DFT results

We ran r2SCAN+SOC on PbZrO3 (space group Amm2) (+0.75% uniaxial strain along [001]) and found that its conduction-band effective mass is 0.40 m_0.
When HfO2 (space group Pbca) is calculated with TPSS, the conduction-band effective mass is 0.92 m_0.
When C12H8O4S4 (space group C222_1) (biaxially strained by -1.2% in the (001) plane) is calculated with r2SCAN+D3(BJ), the conduction-band effective mass is 1.69 m_0.
We ran SCAN+rVV10 on Ga3AlPAs3 (space group P3m1) (biaxially strained by +1% in the (10-10) plane) and found that its conduction-band effective mass is 0.08 m_0.
We ran r²SCAN on γ-magnesium orthogermanate (pressure: 10 GPa) and found that its conduction-band effective mass is 0.37 m_0.
We ran r2SCAN+D4 on C6Al2Cl10N2S4 (space group P-1) (remark: doubtful) and found that its conduction-band effective mass is 2.14 m_0.
We ran HSE06+D3 on the titanium platinum sulfide TiPt2S6 (space group R-3) (pressure: 3 GPa) and found that its conduction-band effective mass is 0.98 m_0.
When the indium aluminum arsenide In2AlAs3 (space group Imm2) is calculated with LDA, the conduction-band effective mass is 0.03 m_0.
When the magnesium nickel tin oxide MgNiSn2O6 (space group R3) is calculated with HSE06, the conduction-band effective mass is 0.30 m_0.
When yttrium fluoride (YF3) (space group P6_3/mmc) is calculated with WC, the conduction-band effective mass is 2.28 m_0.
When AgSeO3 (space group P21/m) is calculated with HSE06 (remark: doubtful), the conduction-band effective mass is 1.68 m_0.
When LaCN2Cl (space group P2_1/m) (biaxially strained by -3.6% in the (001) plane) is calculated with LDA, the conduction-band effective mass is 1.14 m_0.
When the cesium rubidium sodium arsenide CsRbNaAs (space group P6_3mc) (pressure: 2 GPa) is calculated with r²SCAN, the conduction-band effective mass is 0.19 m_0.
When the magnesium beryllium selenide MgBe3Se4 (space group P-43m) (biaxially strained by -3% in the (001) plane) is calculated with TASK, the conduction-band effective mass is 0.40 m_0.
When CdBH5 (space group C2/c) (-0.5% biaxial strain in the (001) plane) is calculated with HSE06, the conduction-band effective mass is 0.60 m_0.
When the yttrium scandium oxide Y3ScO6 (space group R-3) is calculated with LDA, the conduction-band effective mass is 0.55 m_0.
We ran r2SCAN+D4 on C8H2F4O4 (space group C2/m) (pressure: 4.5 GPa) (remark: doubtful) and found that its conduction-band effective mass is 2.99 m_0.
We ran MS2 on arsenic trioxide (As2O3) (space group P-42_1c) and found that its conduction-band effective mass is 0.76 m_0.
We ran HSE06 on Na2CdGeS4 (space group I-42m) and found that its conduction-band effective mass is 0.27 m_0.
We ran r²SCAN on the calcium lead selenide CaPb4Se5 (space group I4/m) and found that its conduction-band effective mass is 0.24 m_0.
We ran GFN1-xTB (tight binding) on tungsten disulfide (WS2) (space group P-6m2) (biaxially strained by +0.75% in the (0001) plane) (remark: doubtful: it relaxed to a cell whose proportions differ from the given one's by over 8%) and found that its conduction-band effective mass is 0.57 m_0.
When the lead magnesium sulfide Pb2MgS3 (space group I4/mmm) is calculated with r²SCAN (remark: doubtful), the conduction-band effective mass is 0.32 m_0.
We ran GGA-PBEsol on Rb2NiBrCl2I (space group Amm2) (cell parameters taken from Rb2PdBrCl2I) (remark: doubtful) and found that its conduction-band effective mass is 0.99 m_0.
When H4PbAsCl3 (space group R3) is calculated with GGA-PBEsol, the conduction-band effective mass is 0.32 m_0.